Simulation summary

Calculations on zinc-blende cadmium(II) selenide (110) (F-43m) (t_film = 12.9 Å) with GGA-PBE yield an electron affinity (EA) of 4.61 eV. In experiments on CdSe (wurtzite, P63mc), the electron affinity is 4.95 eV (300 K). With HSE03, we obtain for an isolated sheet of CdHgZn2Cl8 an electron affinity (EA) of 4.59 eV. Calculations on orthorhombic In2AlAs2Sb (010) (Imm2) (t_film = 8.6 Å) with HSE (remark: doubtful: the k-points may have missed a band edge, or a crossing of bands) yield an electron affinity (EA) of 3.69 eV. With BLYP, we obtain for tetragonal Sc2GaN3 (001) (I4/mmm) (t_film = 6.6 Å) an electron affinity (EA) of 2.14 eV.